Simulation summary

hexagonal Cr7C3 (P63mc)
functional: r²SCAN
ΔE_f: 0.07 eV atom⁻¹
measured: Cr7C3 (phase not stated): formation enthalpy -184.5 kJ/mol (298 K)

AlN(11-20) contacted by HfIr3(111)
functional: r²SCAN+rVV10 with HSE06 band edges
remark: this method failed a lab check: a barrier's change between two metals on one substrate
n-type Schottky barrier: 3.05 eV
p-type Schottky barrier: 2.59 eV

Fm-3m PbS(110) on P2/c ScTaO4(110)
functional: r²SCAN+rVV10
work per unit area to separate the interface into two free surfaces: 0.549 J m-2
shortest distance across the interface: 2.38 Å
interface dipole: -0.111 eV

film of TaAs(101) on GaSb(110)
functional: r²SCAN+rVV10
remark: this method failed a lab check: work of separation
work per unit area to separate the interface into two free surfaces: 1.70 J m-2

film of TaC(100) on Hf2Si(001), fit 2
functional: r²SCAN+rVV10
work per unit area to separate the interface into two free surfaces: 3.25 J m-2
shortest distance across the interface: 2.35 Å
contact potential difference Φ(TaC) − Φ(Hf2Si): -0.657 eV

film of Na2O(110) on Cu3NbSe4(110)
functional: r²SCAN+rVV10
work per unit area to separate the interface into two free surfaces: 1.00 J m-2
shortest distance across the interface: 1.82 Å
interface dipole: -2.15 eV

PbF4(001)/cubic CdS(110) stack, fit 2
functional: r²SCAN+rVV10 with HSE06 band edges
band offset VBM(PbF4) − VBM(CdS): -2.97 eV
band offset CBM(PbF4) − CBM(CdS): -1.33 eV

film of Ba4As2O(001) on InAs(110)
functional: r²SCAN+rVV10
work per unit area to separate the interface into two free surfaces: 0.647 J m-2
shortest distance across the interface: 2.56 Å
interface dipole: -1.46 eV

film of PbF2(111) on BaF2(111)
functional: r²SCAN+rVV10
work per unit area to separate the interface into two free surfaces: 0.807 J m-2
shortest distance across the interface: 2.52 Å
interface dipole: 0.375 eV

delta′-NbN (P63/mmc)
functional: r²SCAN
density: 8.33 g/cm3
decomposition energy ΔE_d (compound minus competing phases): 27 meV atom⁻¹
cohesive energy E_c: 6.92 eV atom⁻¹
density of states at the Fermi level: 0.17 per eV per atom
measured: NbN (hexagonal): density 8.4 g/cm³; NbN (phase not stated): cohesive energy 347 kcal/mol, or 7.52 eV per atom

β-(Al0.125Ga0.875)2O3/β-AlIn0.25Ga0.75O3 heterojunction (substrate: β-(Al0.125Ga0.875)2O3(010))
functional: a dielectric-dependent hybrid with spin–orbit coupling
band offset CBM(β-AlIn0.25Ga0.75O3) − CBM(β-(Al0.125Ga0.875)2O3): 0.357 eV
theoretical band gap E_g of β-(Al0.125Ga0.875)2O3: 5.31 eV
theoretical band gap E_g of β-AlIn0.25Ga0.75O3: 5.80 eV

film of PbClF(001) on Sb2S3(100)
functional: r²SCAN+rVV10
work per unit area to separate the interface into two free surfaces: 0.187 J m-2
shortest distance across the interface: 3.15 Å
interface dipole: 0.0567 eV

film of KF(100) on InTaO4(110)
functional: r²SCAN+rVV10
work per unit area to separate the interface into two free surfaces: 0.608 J m-2
shortest distance across the interface: 2.02 Å
interface dipole: -1.08 eV

film of ZrTe(10-11) on c-BN(110)
functional: r²SCAN+rVV10
remark: this method failed a lab check: work of separation
work per unit area to separate the interface into two free surfaces: 1.90 J m-2

orthorhombic Ti3P (Pnma), (210)-oriented surface
functional: GGA-PBEsol
work function Φ: 3.57 eV

film of Tl on SiGe(110)
functional: r²SCAN
γ_int: 0.849 J m-2

MgO(100) contacted by HfRu(100)
functional: r²SCAN+rVV10 with HSE06 band edges
remark: this method failed a lab check: a barrier's change between two metals on one substrate
n-type Schottky barrier: 3.18 eV
p-type Schottky barrier: 3.51 eV

film of ThO2(110) on cubic ZnS(110)
functional: r²SCAN+rVV10
work per unit area to separate the interface into two free surfaces: 1.30 J m-2
shortest distance across the interface: 1.99 Å
interface dipole: -3.08 eV

P42/nmc ZrO2(001) on I-42d CuGaS2(110), fit 2
functional: r²SCAN+rVV10 with HSE06 band edges
band offset VBM(ZrO2) − VBM(CuGaS2): -3.03 eV
band offset CBM(ZrO2) − CBM(CuGaS2): 0.478 eV

tetragonal LaYScAlO6 (P42), (110)-oriented surface
functional: r²SCAN
surface energy γ: 1.39 J m-2

BeO(0001)A/MgF2(101) stack, fit 4
functional: r²SCAN+rVV10 with HSE06 band edges
band offset VBM(BeO) − VBM(MgF2): 1.78 eV
band offset CBM(BeO) − CBM(MgF2): 1.74 eV

film of MgBr2(0001) on GaP(110), fit 3
functional: r²SCAN+rVV10
work per unit area to separate the interface into two free surfaces: 0.168 J m-2
shortest distance across the interface: 3.57 Å
interface dipole: -0.123 eV

Hf2SiB (I41md), (110) surface
functional: r²SCAN
surface energy γ: 2.13 J m-2

In0.5Ga0.5As0.9375Sb0.0625/Al0.5625Ga0.4375As0.4375Sb0.5625 heterojunction (substrate: In0.75Ga0.25As(001))
functional: HSE06 with spin–orbit coupling
band offset CBM(Al0.5625Ga0.4375As0.4375Sb0.5625) − CBM(In0.5Ga0.5As0.9375Sb0.0625): 0.992 eV
band offset VBM(In0.5Ga0.5As0.9375Sb0.0625) − VBM(Al0.5625Ga0.4375As0.4375Sb0.5625): -0.0683 eV
theoretical band gap E_g of In0.5Ga0.5As0.9375Sb0.0625: 0.414 eV
theoretical band gap E_g of Al0.5625Ga0.4375As0.4375Sb0.5625: 1.34 eV

P63/mmc MoSe2(0001) on P63mc GaN(0001)A
functional: r²SCAN+rVV10
shortest distance across the interface: 1.79 Å

monolayer Bi2Te2S stacked on monolayer ZrNBr
functional: r²SCAN+rVV10 with HSE06 band edges
remark: this method failed a lab check: barrier for holes
band offset VBM(ZrNBr) − VBM(Bi2Te2S): -1.36 eV

cubic ZnS(110) contacted by Nb2AlC(0001)
functional: r²SCAN+rVV10 with HSE06 band edges
remark: this method failed a lab check: a barrier's change between two metals on one substrate
n-type Schottky barrier: 0.704 eV
p-type Schottky barrier: 2.70 eV

bilayer Ca3Cu2O4Br2
functional: r²SCAN+rVV10
remark: this method failed a lab check: normal stiffness
interlayer normal stiffness: 35.5 GPa/nm

Co2ZrAl (Fm-3m)
functional: r²SCAN
atomic volume: 14.1 Å³/atom

film of NdSb(100) on CdO(100)
functional: r²SCAN+rVV10
remark: this method failed a lab check: work of separation
work per unit area to separate the interface into two free surfaces: 1.31 J m-2

ZnWO4(110)/InP(110) stack
functional: r²SCAN+rVV10 with HSE06 band edges
band offset VBM(ZnWO4) − VBM(InP): -3.00 eV
band offset CBM(ZnWO4) − CBM(InP): -0.0379 eV

Pm-3m BaMoO3(110) on Fd-3m Lu2Sn2O7(110)
functional: r²SCAN+rVV10
remark: this method failed a lab check: work of separation
work per unit area to separate the interface into two free surfaces: 1.83 J m-2